Simulation summary

SiO2 on Si0.75Ge0.25(001) with the in-plane lattice parameter of the Si0.75Ge0.25 fixed to that of Si, Si dangling bond (backed by two Si and one Ge, a centre of the Pb family) near the interface, 0.9 Å into the Si0.75Ge0.25 from interface 1, total charge 0, reaction: Si-H → bare Si + H in a nearby bond by HSE06 hybrid DFT (remark: one path at one site in one model; the products have a lower arrangement; this method missed its lab check) -> reaction energy 2.00 eV
gaseous SnCl3(StBu), name: (tert-butanethiolato)trichlorotin by binary-encounter-Bethe (BEB) theory on Hartree-Fock orbitals with an ωB97M-V threshold (remark: not checked against measurements) -> total electron-impact ionization cross section at 10 eV 0.0814 Å², total electron-impact ionization cross section at 12 eV 0.494 Å², total electron-impact ionization cross section at 15 eV 2.75 Å², total electron-impact ionization cross section at 20 eV 8.73 Å², total electron-impact ionization cross section at 30 eV 17.2 Å², total electron-impact ionization cross section at 50 eV 24.1 Å²
Mo5Si3 [I4/mcm], silicon atoms randomly occupying molybdenum lattice sites, defect-to-lattice-site ratio 6.2:100, corresponding to 10% of the molybdenum positions by DFT (PBEsol) -> minimum Si–Si nearest-neighbor distance 2.38 Å, minimum Si–Mo nearest-neighbor distance 2.37 Å, minimum Mo–Mo nearest-neighbor distance 2.39 Å
amorphous In-Ga-Zn-O (In:Ga:Zn = 4:1:1), O atom (bonded to 2 In and 2 Ga; 3.35 Å from the defect) at an O vacancy (charge +2; the missing O was bonded to 2 In and 2 Ga; nearest metals Ga at 2.2 Å, In at 2.3 Å, In at 2.5 Å, Ga at 2.8 Å and Zn at 3.3 Å) by r2SCAN meta-GGA (remark: such values missed their lab check; a learned potential made the glass; includes a lasting rearrangement of the glass) -> oxygen-17 quadrupolar coupling C_Q 3.87 MHz, electric field gradient asymmetry parameter 0.56